Relaxed structures from a DFT study of interstitial Li at the Si core of the 30° Shockley partial in SiC (F-43m)

They can include metastable forms and reference structures, such as a clean host or a free molecule. Learned potentials proposed many of the starting structures, and made any amorphous part.

The defect in the dipole's cell (C288LiSi288, charge +1), relaxed in r2SCAN:
577
Lattice="16.4965 -15.1155 0.7512 15.6266 15.1155 -0.6638 0 0 12.3218" pbc="T T T"
C 9.609 7.229 -0.275
Si 20.339 5.351 -0.166
C 20.322 7.227 -0.171
Si 11.407 7.847 -0.19
Si 22.091 7.865 -0.226
C 11.427 9.744 -0.167
C 16.854 2.197 -0.056
Si 13.272 2.824 -0.093
Si 18.615 2.833 -0.081
C 13.223 4.71 -0.143
C 18.573 4.715 -0.124
Si 15.004 5.337 -0.122
C 14.987 7.223 -0.132
Si 16.768 7.851 -0.128
C 16.772 9.737 -0.103
Si 13.225 10.367 -0.106
Si 18.55 10.363 -0.122
C 18.57 12.248 -0.07
Si 11.667 0.3 0.04
C 13.272 12.261 -0.034
Si 15.074 12.898 -0.017
C 9.974 -0.362 0.115
Si 9.988 -2.251 0.229
Si 20.624 -2.191 0.177
C 22.521 -5.329 0.312
C 24.327 -2.747 0.319
Si 8.253 -4.812 0.367
Si 24.318 -4.688 0.378
C 8.273 -2.993 0.361
C 6.463 -5.389 0.454
Si 4.707 -2.232 0.548
Si 26.212 -2.226 0.683
C 4.735 -0.336 0.659
Si 3.049 0.32 0.745
C 31.682 -0.321 0.845
Si 29.932 0.32 0.899
C 3.236 2.211 0.914
C 26.288 -0.287 0.967
Si 5.059 2.82 0.974
Si 26.531 2.912 1.145
C 5.098 4.714 1.057
C 26.548 4.775 1.173
Si 6.904 5.317 1.188
Si 8.709 7.869 1.237
C 7.368 -0.501 1.259
C 8.785 2.146 1.316
C 24.755 2.378 1.272
C 10.525 4.701 1.327
Si 22.993 5.397 1.29
C 22.983 7.26 1.297
Si 10.565 2.808 1.383
Si 21.268 2.853 1.403
C 15.904 4.711 1.426
C 21.236 4.732 1.366
Si 12.315 5.331 1.38
Si 17.677 5.341 1.416
C 12.306 7.223 1.365
C 17.658 7.224 1.408
Si 14.094 7.849 1.405
Si 19.432 7.853 1.38
C 14.108 9.741 1.433
C 19.431 9.732 1.4
Si 15.895 10.369 1.449
C 23.127 -0.293 1.477
C 14.181 2.195 1.471
C 19.517 2.206 1.464
Si 15.95 2.826 1.472
C 15.936 12.259 1.511
Si 17.723 12.895 1.498
C 12.525 -0.324 1.618
C 17.846 -0.317 1.581
Si 9.001 0.269 1.57
Si 14.278 0.31 1.581
Si 19.596 0.324 1.551
C 14.4 -12.902 1.696
Si 16.187 -12.27 1.674
C 16.231 -10.381 1.732
Si 18.019 -9.754 1.743
Si 16.219 -4.718 1.737
C 16.173 -2.833 1.686
Si 12.609 -2.209 1.705
Si 17.939 -2.202 1.682
Si 24.744 0.602 1.708
Si 12.694 -9.73 1.782
C 12.692 -7.852 1.798
C 18.033 -7.863 1.764
Si 14.466 -7.228 1.766
Si 19.82 -7.239 1.799
C 14.447 -5.345 1.752
C 19.813 -5.344 1.778
Si 10.888 -4.732 1.816
Si 21.599 -4.713 1.826
C 10.855 -2.851 1.78
C 21.562 -2.817 1.757
Si 7.359 -2.301 1.841
Si 23.336 -2.165 1.795
C 23.416 -7.884 1.916
Si 9.136 -7.242 1.898
C 9.124 -5.376 1.91
C 25.222 -5.326 1.958
Si 5.576 -4.761 2.01
C 5.59 -2.89 2.038
Si 27.035 -4.744 2.118
Si 5.798 0.275 2.115
C 27.085 -2.846 2.212
Si 28.902 -2.219 2.271
C 2.19 -0.325 2.278
Si 0.445 0.316 2.329
C 29.029 -0.323 2.418
Si 27.305 0.329 2.521
C 5.989 2.154 2.505
C 27.377 2.227 2.652
Si 25.663 5.396 2.736
Si 7.816 2.744 2.78
Si 23.886 2.974 2.843
C 7.813 4.664 2.765
C 23.876 4.815 2.822
Si 9.607 5.318 2.839
C 9.609 7.228 2.805
C 22.167 2.23 2.941
C 13.22 4.706 2.938
Si 20.341 5.354 2.914
C 14.988 7.223 2.948
C 20.324 7.232 2.909
Si 11.406 7.848 2.892
Si 22.093 7.873 2.853
C 11.425 9.745 2.917
Si 22.228 0.341 3.04
C 11.483 2.184 2.965
C 16.856 2.198 3.023
Si 13.265 2.818 2.99
Si 18.616 2.835 2.999
C 18.574 4.717 2.955
Si 15.002 5.335 2.958
Si 16.77 7.852 2.953
C 16.778 9.74 2.978
Si 13.222 10.368 2.977
Si 18.56 10.368 2.958
C 18.601 12.259 3.009
C 15.192 -0.32 3.126
C 20.495 -0.307 3.112
Si 11.584 0.302 3.132
Si 16.943 0.314 3.107
C 13.266 12.261 3.052
Si 15.064 12.897 3.067
C 17.059 -12.903 3.203
Si 18.857 -12.274 3.213
C 13.511 -2.839 3.244
C 18.856 -2.83 3.245
Si 15.27 -2.204 3.214
C 9.79 -0.342 3.215
Si 13.533 -12.261 3.257
C 13.567 -10.374 3.306
C 18.906 -10.383 3.284
Si 20.702 -9.764 3.338
Si 15.349 -9.747 3.282
C 15.355 -7.859 3.302
Si 17.137 -7.234 3.301
C 11.786 -5.355 3.341
C 17.122 -5.345 3.286
Si 13.552 -4.721 3.293
Si 18.902 -4.719 3.302
Si 9.944 -2.218 3.314
Si 20.628 -2.193 3.261
C 10.033 -7.86 3.412
C 20.722 -7.864 3.353
Si 11.804 -7.23 3.351
Si 22.516 -7.241 3.429
C 22.523 -5.328 3.394
C 24.335 -2.748 3.406
C 6.455 -5.37 3.535
Si 8.217 -4.732 3.454
Si 24.319 -4.683 3.464
C 8.179 -2.815 3.453
Si 4.769 -2.241 3.624
Si 26.183 -2.187 3.743
C 4.947 -0.348 3.715
Si 3.147 0.304 3.808
C 31.656 -0.323 3.931
Si 29.912 0.32 3.992
Si 24.777 0.54 4.019
C 3.26 2.199 3.988
Si 5.073 2.809 4.048
C 26.421 -0.317 4.06
C 5.104 4.709 4.13
Si 26.541 2.912 4.232
C 26.552 4.776 4.254
Si 6.906 5.316 4.265
Si 8.709 7.869 4.318
C 8.75 2.127 4.415
C 24.78 2.358 4.358
C 10.518 4.692 4.409
C 21.234 4.733 4.446
Si 22.989 5.404 4.379
C 12.304 7.219 4.445
C 22.981 7.265 4.378
C 14.183 2.195 4.548
C 19.512 2.207 4.543
Si 10.551 2.794 4.47
Si 21.264 2.853 4.486
C 15.904 4.71 4.506
Si 12.311 5.326 4.461
Si 17.677 5.34 4.496
C 17.658 7.223 4.488
Si 14.094 7.847 4.485
Si 19.431 7.851 4.461
C 14.108 9.739 4.512
C 19.428 9.73 4.484
Si 15.896 10.368 4.528
C 23.194 -0.272 4.598
Si 14.282 0.309 4.642
Si 19.587 0.324 4.636
Si 15.951 2.826 4.55
C 15.937 12.259 4.586
Si 17.725 12.896 4.57
C 12.532 -0.327 4.665
C 17.839 -0.317 4.663
C 14.395 -12.901 4.777
Si 16.183 -12.269 4.755
C 16.229 -10.379 4.813
Si 18.017 -9.751 4.823
C 18.032 -7.86 4.845
Si 14.467 -7.228 4.848
C 14.447 -5.345 4.835
Si 16.219 -4.718 4.819
C 10.856 -2.856 4.835
C 16.172 -2.833 4.768
C 21.574 -2.808 4.837
Si 12.609 -2.211 4.772
Si 17.938 -2.202 4.762
Si 8.928 0.262 4.822
Si 12.696 -9.729 4.864
C 12.693 -7.851 4.881
Si 19.821 -7.236 4.88
C 19.816 -5.341 4.859
Si 10.889 -4.735 4.883
Si 21.603 -4.707 4.906
Si 23.362 -2.144 4.869
C 23.417 -7.886 4.995
Si 9.135 -7.243 4.96
C 9.125 -5.379 4.956
C 25.22 -5.331 5.04
Si 5.573 -4.765 5.102
Si 7.336 -2.294 5.103
Si 27.027 -4.733 5.199
C 5.577 -2.899 5.151
C 27.064 -2.837 5.286
C 2.202 -0.323 5.323
Si 28.883 -2.212 5.355
Si 0.452 0.316 5.386
Si 5.72 0.291 5.368
C 29.01 -0.317 5.522
Si 27.264 0.339 5.612
C 5.956 2.178 5.603
C 7.34 -0.488 5.682
C 27.38 2.231 5.738
C 7.808 4.672 5.846
Si 25.656 5.395 5.815
Si 7.797 2.758 5.87
Si 23.889 2.925 5.902
C 23.877 4.79 5.895
Si 9.605 5.319 5.92
C 9.609 7.227 5.884
Si 22.09 7.867 5.935
C 11.5 2.185 6.043
C 22.159 2.23 6.017
C 13.224 4.709 6.018
C 18.572 4.715 6.037
Si 15.004 5.336 6.039
Si 20.338 5.351 5.995
C 14.988 7.223 6.029
C 20.321 7.228 5.99
Si 11.406 7.849 5.971
Si 16.768 7.85 6.033
C 11.425 9.746 5.993
Si 18.55 10.363 6.039
Si 22.246 0.349 6.101
C 16.853 2.197 6.104
Si 13.272 2.824 6.068
Si 18.614 2.833 6.079
C 16.773 9.736 6.059
Si 13.223 10.368 6.055
C 18.57 12.248 6.091
C 13.269 12.26 6.127
Si 15.071 12.898 6.145
C 15.175 -0.319 6.208
C 20.499 -0.303 6.178
Si 11.667 0.3 6.2
Si 16.934 0.313 6.188
C 17.062 -12.904 6.277
Si 13.531 -12.263 6.341
Si 18.861 -12.276 6.288
C 13.5 -2.835 6.325
C 18.856 -2.83 6.323
Si 15.263 -2.204 6.294
Si 20.627 -2.188 6.331
C 9.974 -0.362 6.275
C 13.568 -10.375 6.387
C 18.907 -10.384 6.358
Si 20.704 -9.769 6.414
Si 15.348 -9.748 6.364
C 15.356 -7.86 6.383
C 20.722 -7.869 6.432
Si 11.798 -7.227 6.432
Si 17.136 -7.234 6.382
C 11.777 -5.349 6.423
C 17.122 -5.346 6.366
Si 13.547 -4.719 6.374
Si 18.901 -4.719 6.381
Si 9.988 -2.251 6.39
C 10.023 -7.849 6.493
Si 22.516 -7.245 6.508
C 22.52 -5.334 6.474
Si 8.252 -4.812 6.528
Si 24.315 -4.688 6.542
C 8.273 -2.992 6.522
C 24.323 -2.762 6.484
C 6.462 -5.387 6.616
Si 4.707 -2.232 6.71
Si 26.151 -2.178 6.813
C 4.735 -0.336 6.82
Si 3.049 0.319 6.906
C 31.683 -0.322 7.008
C 26.304 -0.287 7.117
Si 29.932 0.318 7.062
C 3.236 2.211 7.076
Si 5.058 2.82 7.135
C 5.098 4.713 7.218
Si 26.525 2.9 7.301
C 26.545 4.768 7.333
Si 6.904 5.316 7.348
C 7.368 -0.501 7.42
C 24.75 2.356 7.417
Si 8.709 7.865 7.397
C 8.785 2.146 7.477
Si 10.565 2.808 7.543
C 10.525 4.701 7.487
C 21.235 4.731 7.527
Si 12.314 5.331 7.541
Si 22.991 5.399 7.45
C 12.306 7.223 7.525
C 22.982 7.262 7.458
Si 19.432 7.853 7.541
C 23.086 -0.31 7.644
C 14.181 2.195 7.632
C 19.514 2.206 7.625
Si 15.95 2.826 7.633
Si 21.266 2.851 7.56
C 15.904 4.71 7.587
Si 17.676 5.341 7.577
C 17.658 7.224 7.569
Si 14.094 7.849 7.566
C 14.108 9.74 7.594
C 19.431 9.732 7.561
Si 15.895 10.368 7.609
C 17.843 -0.318 7.741
Si 9.001 0.269 7.731
Si 14.279 0.31 7.741
Si 19.594 0.323 7.706
Si 24.725 0.535 7.716
C 15.935 12.259 7.672
Si 17.723 12.895 7.659
Si 16.187 -12.271 7.835
C 16.17 -2.834 7.846
Si 17.935 -2.203 7.838
C 12.525 -0.325 7.779
C 14.401 -12.902 7.858
C 16.231 -10.382 7.893
Si 18.018 -9.755 7.904
Si 12.692 -9.733 7.942
C 18.031 -7.864 7.925
Si 14.465 -7.23 7.926
C 14.445 -5.347 7.913
C 19.809 -5.348 7.939
Si 16.218 -4.719 7.897
C 10.855 -2.851 7.941
C 21.553 -2.824 7.916
Si 12.608 -2.209 7.866
Si 23.327 -2.163 7.924
C 12.69 -7.855 7.959
Si 19.818 -7.241 7.959
Si 10.887 -4.732 7.977
Si 21.594 -4.717 7.983
Si 7.359 -2.301 8.002
C 23.416 -7.888 8.077
Si 9.135 -7.242 8.059
C 9.124 -5.376 8.071
C 25.222 -5.337 8.117
Si 5.576 -4.76 8.171
C 5.59 -2.89 8.199
Si 27.028 -4.734 8.271
Si 5.798 0.274 8.275
C 27.064 -2.836 8.351
Si 28.887 -2.218 8.426
C 2.189 -0.325 8.44
Si 0.444 0.316 8.49
C 29.025 -0.323 8.581
Si 27.295 0.323 8.67
C 5.989 2.154 8.666
C 27.374 2.223 8.813
Si 7.816 2.743 8.941
C 7.813 4.663 8.926
Si 25.661 5.392 8.895
Si 23.885 2.964 8.983
C 23.875 4.808 8.977
Si 9.607 5.317 9
C 9.609 7.227 8.966
Si 22.093 7.873 9.015
C 11.483 2.184 9.126
C 22.163 2.227 9.101
C 13.22 4.706 9.098
C 18.574 4.716 9.117
Si 15.002 5.335 9.119
Si 20.34 5.354 9.074
C 14.988 7.223 9.109
C 20.324 7.232 9.07
Si 11.406 7.849 9.051
Si 16.77 7.852 9.114
C 11.423 9.747 9.072
C 16.778 9.74 9.138
Si 13.221 10.368 9.135
Si 18.56 10.368 9.119
Si 22.215 0.338 9.186
C 16.856 2.198 9.184
Si 13.265 2.818 9.15
Si 18.615 2.834 9.159
C 13.263 12.262 9.208
C 18.601 12.259 9.17
Si 15.062 12.897 9.226
C 15.191 -0.32 9.287
C 20.486 -0.311 9.276
Si 11.584 0.302 9.293
Si 16.942 0.313 9.267
C 17.059 -12.904 9.364
Si 13.53 -12.264 9.417
Si 18.857 -12.275 9.375
C 18.905 -10.384 9.445
Si 15.347 -9.749 9.443
C 17.118 -5.348 9.447
C 13.511 -2.84 9.405
C 18.846 -2.834 9.403
Si 15.269 -2.205 9.375
Si 20.61 -2.197 9.406
C 9.791 -0.342 9.376
C 13.566 -10.376 9.466
Si 20.701 -9.766 9.498
C 15.353 -7.861 9.463
C 20.72 -7.867 9.514
Si 11.803 -7.232 9.511
Si 17.134 -7.236 9.462
C 11.786 -5.356 9.502
Si 13.552 -4.722 9.454
Si 18.896 -4.723 9.46
C 24.325 -2.767 9.546
Si 9.944 -2.218 9.475
C 10.032 -7.863 9.572
Si 22.515 -7.247 9.588
C 22.519 -5.335 9.553
Si 8.217 -4.732 9.615
Si 24.317 -4.697 9.615
C 8.179 -2.816 9.614
C 6.455 -5.371 9.697
Si 4.769 -2.241 9.785
Si 26.178 -2.198 9.89
C 4.947 -0.348 9.876
Si 3.148 0.304 9.969
C 31.654 -0.323 10.093
Si 24.77 0.562 10.05
C 3.26 2.199 10.149
C 26.395 -0.321 10.224
Si 29.909 0.32 10.15
Si 5.073 2.809 10.208
C 5.104 4.708 10.291
Si 26.538 2.909 10.385
C 26.55 4.774 10.415
Si 6.906 5.315 10.426
C 24.776 2.35 10.502
Si 22.991 5.398 10.537
C 22.982 7.261 10.538
Si 8.709 7.866 10.478
C 8.751 2.127 10.576
Si 10.552 2.794 10.631
Si 21.263 2.854 10.642
C 10.518 4.692 10.57
C 21.234 4.732 10.606
Si 12.311 5.327 10.622
C 12.303 7.22 10.604
C 17.658 7.223 10.649
Si 14.093 7.848 10.646
Si 19.431 7.851 10.622
C 19.428 9.729 10.645
C 23.198 -0.285 10.748
C 14.183 2.195 10.71
C 19.512 2.206 10.705
Si 15.951 2.826 10.712
C 15.904 4.71 10.667
Si 17.677 5.34 10.657
C 14.108 9.739 10.672
Si 15.896 10.368 10.688
C 15.937 12.259 10.745
Si 17.725 12.896 10.73
C 12.532 -0.327 10.827
C 17.837 -0.318 10.827
Si 14.282 0.309 10.804
Si 19.583 0.323 10.796
C 14.392 -12.902 10.939
Si 16.181 -12.269 10.916
C 16.17 -2.834 10.93
Si 12.609 -2.212 10.933
Si 17.935 -2.203 10.923
C 16.228 -10.38 10.974
Si 18.015 -9.753 10.984
Si 12.695 -9.73 11.024
C 12.692 -7.853 11.042
C 18.03 -7.862 11.006
Si 14.466 -7.229 11.009
Si 19.817 -7.241 11.04
C 14.446 -5.346 10.996
C 19.809 -5.347 11.019
Si 10.888 -4.735 11.044
Si 16.218 -4.719 10.98
C 10.856 -2.856 10.996
C 21.541 -2.826 10.989
Si 23.298 -2.202 10.959
Si 8.928 0.262 10.983
Si 9.135 -7.245 11.12
C 9.125 -5.38 11.117
Si 21.593 -4.724 11.063
C 23.416 -7.887 11.156
C 25.221 -5.331 11.199
Si 5.573 -4.766 11.263
C 5.577 -2.899 11.312
Si 7.336 -2.295 11.264
Si 27.031 -4.74 11.355
C 27.072 -2.843 11.443
Si 28.89 -2.213 11.512
C 2.201 -0.323 11.483
Si 0.452 0.316 11.546
Si 5.721 0.291 11.529
C 29.002 -0.317 11.682
C 7.34 -0.488 11.843
Si 27.26 0.347 11.772
C 5.956 2.179 11.764
C 27.374 2.234 11.899
Si 7.797 2.758 12.032
C 7.808 4.672 12.008
Si 25.657 5.395 11.975
Si 23.894 2.916 12.059
C 23.881 4.782 12.054
Si 9.605 5.319 12.081
Li 24.589 -0.695 12.171
C 11.5 2.185 12.204
C 22.16 2.232 12.176
C 20.502 -0.306 12.342
Si 22.231 0.363 12.261
C 17.062 -12.904 12.438
Si 18.861 -12.276 12.449
C 15.175 -0.319 12.37
Si 16.933 0.313 12.351
Si 13.53 -12.261 12.501
C 13.567 -10.374 12.548
C 18.907 -10.384 12.519
Si 15.348 -9.748 12.524
C 15.356 -7.86 12.544
Si 17.136 -7.235 12.543
C 17.122 -5.346 12.528
Si 13.547 -4.719 12.535
Si 18.9 -4.721 12.543
C 13.501 -2.835 12.487
C 18.856 -2.831 12.485
Si 15.263 -2.204 12.456
Si 20.704 -9.768 12.575
C 20.723 -7.868 12.593
Si 11.799 -7.227 12.593
C 11.777 -5.349 12.584
C 10.023 -7.849 12.653
Si 22.517 -7.245 12.669
